First-principles data

compound; system; theory; remark; E_pass with O2 and H2 molecules, E_F at midgap of In0.5Ga0.5As, negative means exothermic [eV]; passivation reaction energy (negative if exothermic) from H2O, releasing 1/2 H2, Fermi level at mid-gap of In0.5Ga0.5As [eV]
Ga dangling bond (backed by two As and one O) with added OH near the interface of Al2O3 on cation-terminated In0.5Ga0.5As(001); in In0.5Ga0.5As, 0.3 Å from the lower cation-terminated In0.5Ga0.5As(001)/Al2O3 interface (no. 2); r²SCAN; "one site in one model; the site was built around H, so may be tight; a lower structure may be missing; the passivant also bonds to other atoms; not checked against measurements"; -3.25; -0.77